First-principles data

With r2SCAN+rVV10, we obtain for the VOCl<sub>3</sub> adsorption complex on clean Cu(111) (coverage 1.14 per nm², intact) a total Bader charge summed over the adsorbate atoms, net of nuclear charge of -0.86 e, a work function change upon adsorption of 0.86 eV and a magnitude of the net Hirshfeld spin moment on the adsorbate of 1.06 μ_B.
With rev-vdW-DF2, we obtain for adsorbed C atom on Ru(10-11) a q<sub>Bader</sub>(ads) of -0.77 e, an adsorbate-induced work function change, one adsorbate per 0.93 nm² of 0.06 eV and a harmonic ν<sub>max</sub> of the adsorbate of 541 cm-1.
With rev-vdW-DF2, we obtain for N<sub>2</sub> on Si-terminated tetragonal MoSi<sub>2</sub>(112) with 16.9 preadsorbed Si atoms/nm² (1.24 nm² cell) (remark: the surface itself rearranges; the layer rearranges into a lower form than its reference; the layer has a lower arrangement that the search missed) a q<sub>Bader</sub>(ads) of -0.03 e, an adsorption-induced work function change of 0.00 eV and a harmonic ν<sub>max</sub> of the adsorbate of 2341 cm-1.
With rev-vdW-DF2, we obtain for MoO<sub>2</sub>Cl on O/Mo(110) at an O precoverage of 8.0 atoms/nm² (1.12 nm² cell) (remark: the layer rearranges into a higher form than its reference, and a lower one may exist) a q<sub>Bader</sub>(ads) of -1.17 e, an adsorption-induced work function change of -0.12 eV and a harmonic ν<sub>max</sub> of the adsorbate of 741 cm-1.
With rev-vdW-DF2, we obtain for Ti(N(CH3)2)2(HCl)(NH)Cl adsorbed on N/Ti-terminated TiN(100) a q<sub>Bader</sub>(ads) of -0.99 e, an adsorbate-induced work function change, one adsorbate per 1.34 nm² of 0.28 eV and a harmonic ν<sub>max</sub> of the adsorbate of 3398 cm-1.
Calculations on InMe3 adsorbed on W(110), with half a layer of O in threefold hollows (2×1) (coverage 0.88 per nm², intact) with r2SCAN+rVV10 (remark: at best metastable, as a reacted form is lower in r2SCAN+rVV10) yield a total Bader charge summed over the adsorbate atoms, net of nuclear charge of 0.02 e and a work function change upon adsorption of -0.12 eV.
Calculations on adsorbed TiCl<sub>4</sub> on the silicon-terminated (111) surface of C54-phase TiSi<sub>2</sub> already bearing 10.3 chlorine adatoms per square nanometer (1.36 nm² cell) with rev-vdW-DF2 (remark: the surface itself rearranges; the layer rearranges into a lower form than its reference; it may split as it lands; may include a further rebuilding of the surface) yield a q<sub>Bader</sub>(ads) of 0.00 e, an adsorption-induced work function change of -0.04 eV and a harmonic ν<sub>max</sub> of the adsorbate of 491 cm-1.
Calculations on HCOO adsorbed on the Rh(111) surface with 1.9 preadsorbed Cp ligands per nm² (1.57 nm² cell) with rev-vdW-DF2 yield a q<sub>Bader</sub>(ads) of -0.59 e, an adsorption-induced work function change of -0.06 eV and a harmonic ν<sub>max</sub> of the adsorbate of 2902 cm-1.
With rev-vdW-DF2, we obtain for CCHO adsorbed on Ir(111) a q<sub>Bader</sub>(ads) of -0.39 e, an adsorbate-induced work function change, one adsorbate per 1.03 nm² of 0.28 eV and a harmonic ν<sub>max</sub> of the adsorbate of 2817 cm-1.
With r2SCAN+rVV10, we obtain for adsorbed SiHCl<sub>3</sub> on alpha-quartz SiO<sub>2</sub>(0001), 9.7 geminal SiOH/nm² (coverage 0.70 per nm², intact) a total Bader charge summed over the adsorbate atoms, net of nuclear charge of 0.01 e and an adsorption-induced change in vacuum level, ΔE<sub>vac</sub> of -0.22 eV.
Calculations on TaH2(NH2)Cp2 adsorbed on N-terminated ε-TaN(10-11) with rev-vdW-DF2 yield a q<sub>Bader</sub>(ads) of -0.89 e, an adsorbate-induced work function change, one adsorbate per 1.96 nm² of -0.76 eV and a harmonic ν<sub>max</sub> of the adsorbate of 3422 cm-1.
With rev-vdW-DF2, we obtain for cyclo[CH(SiH)CHCHCHCH] adsorbed on Ni/Si-terminated NiSi(111) a q<sub>Bader</sub>(ads) of -1.65 e, an adsorbate-induced work function change, one adsorbate per 1.16 nm² of -0.51 eV and a harmonic ν<sub>max</sub> of the adsorbate of 3002 cm-1.
Calculations on AlCl3 adsorbed on F-terminated Si(100)-(2×1) with one F per dimer atom (molecularly adsorbed at 0.85 per nm²) with r2SCAN+rVV10 (remark: at best metastable, as a reacted form is lower in r2SCAN+rVV10) yield a total Bader charge summed over the adsorbate atoms, net of nuclear charge of 0.09 e and an adsorption-induced change in vacuum level, ΔE<sub>vac</sub> of 0.17 eV.
Calculations on pyrrole adsorbed on amorphous HfO2 with 6.7 OH per nm² (coverage 0.84 per nm², intact) with r2SCAN+rVV10 (remark: one small patch, and a learned potential made the glass) yield a total Bader charge summed over the adsorbate atoms, net of nuclear charge of 0.04 e and an adsorption-induced change in vacuum level, ΔE<sub>vac</sub> of -0.16 eV.
With r2SCAN+rVV10, we obtain for (3-dimethylaminopropyl)dimethylindium adsorbed on hydroxylated α-Al2O3(0001), with 15.3 bridging OH per nm² (coverage 0.73 per nm², intact) a total Bader charge summed over the adsorbate atoms, net of nuclear charge of 0.01 e and an adsorption-induced change in vacuum level, ΔE<sub>vac</sub> of -0.36 eV.
With r2SCAN+rVV10, we obtain for Ti(NMe2)4 adsorbed on bare NiAl(110) (coverage 1.08 per nm², intact) a total Bader charge summed over the adsorbate atoms, net of nuclear charge of -0.54 e and a work function change upon adsorption of -1.80 eV.
Calculations on RuO<sub>4</sub> on Si<sub>0.5</sub>Ge<sub>0.5</sub>(100)-(2×1):H, one H on every dimer atom (coverage 0.82 per nm², intact) with r2SCAN+rVV10 (remark: the gap nearly closes, so it's sensitive to the cell and method; one random arrangement of the alloy; at best metastable, as a reacted form is lower in r2SCAN+rVV10; a bond of the surface opens) yield a total Bader charge summed over the adsorbate atoms, net of nuclear charge of -1.73 e and an adsorption-induced change in vacuum level, ΔE<sub>vac</sub> of 0.32 eV.
With r2SCAN+rVV10, we obtain for adsorbed Si<sub>2</sub>Cl<sub>6</sub> on clean InP(110) (coverage 0.68 per nm², intact) (remark: at best metastable, as a reacted form is lower in r2SCAN+rVV10) a total Bader charge summed over the adsorbate atoms, net of nuclear charge of -0.21 e and an adsorption-induced change in vacuum level, ΔE<sub>vac</sub> of 0.26 eV.